Computed values

r²SCAN+D3(BJ) predicts that SnPt4S10 in C2/m, no. 12 (3 GPa) has a theoretical minimum direct band gap of 0.916 eV.
PET-OMAD-S (machine-learned potential) predicts that Ta2WN3 in P3 (-1.5% biaxial strain in the (0001) plane) has a strain energy E_s of 10.04 meV atom⁻¹ and a direction-averaged in-plane stress σ_ip (positive for tension) of -10.08 GPa.